DFT results

trigonal CaV₂O₆ [P3̄1m, no. 162] by B3LYP => calculated electronic band gap 3.40 eV
Sc4C3 [I-43d], +1.5% biaxial strain in the (001) plane, other dimensions held by HSE06 => calculated electronic band gap 1.10 eV
orthorhombic LaMoN₃ [Ama2, no. 40], with the lattice vectors of YMoN₃ by PBEsol => calculated electronic band gap 1.02 eV
tetragonal Y₂ScInN [P4/mmm, no. 123] by WC => calculated electronic band gap 0.00 eV
orthorhombic SrSnO₃ [Imma, no. 74] by TASK => calculated electronic band gap 3.32 eV; vs experimental value: SrSnO3 (perovskite, Pnma): optical gap 4.06 eV
trigonal Co₄In₃Ni₃ [P3m1, no. 156] by HSE06 (remark: doubtful: it relaxed to a cell whose proportions differ from the given one's by over 8%) => calculated electronic band gap 0.00 eV
monoclinic Sr₂LuBiO₆ [C2/m, no. 12], +1.6% biaxial strain in (010), no Poisson relaxation by HSE06 => calculated electronic band gap 3.43 eV
monoclinic BaSrGeS₄ [P2₁/m, no. 11], -2.4% [100] uniaxial strain by PBEsol => calculated electronic band gap 2.32 eV
cubic Mn₄Ru₈SbAs₃ [Pm3̄m, no. 221] by r2SCAN => calculated electronic band gap 0.00 eV
monoclinic Sr₂Ca₂Ga₃GeN₄ [Pm, no. 6] by HISS => calculated electronic band gap 0.00 eV
Ag2InSeS2 [Cc] by HSE06 => calculated electronic band gap 0.00 eV
rhombohedral K₃TeO₃F₃ [R3, no. 146], -3% equibiaxial strain in (0001) by PBEsol => calculated electronic band gap 2.72 eV